First-principles data

We ran r²SCAN on the W_Al-N_i pair in Al (aluminum) [Fm3̄m, #225] (3.50 Å pair in a 108-site cell, 2 host atoms common to both first shells, N–Al coordination number 4) and found that its shortest N-Al interatomic distance is 1.82 Å.